{"compound": "amorphous InGaZnO4 (cooled at 3 K/ps)", "method": "r2SCAN", "remark": "a learned potential made the glass", "share of O atoms that are 2-coordinate [%]": 0, "share of O atoms that are 3-coordinate [%]": 48, "share of O atoms that are 4-coordinate [%]": 52, "share of O atoms that are 5-coordinate [%]": 0}
{"compound": "amorphous Sn-Zn oxide (Sn:Zn = 2:1)", "method": "r2SCAN", "remark": "a learned potential made the glass; not checked against measurements", "share of O atoms that are 2-coordinate [%]": 2, "share of O atoms that are 3-coordinate [%]": 74, "share of O atoms that are 4-coordinate [%]": 24}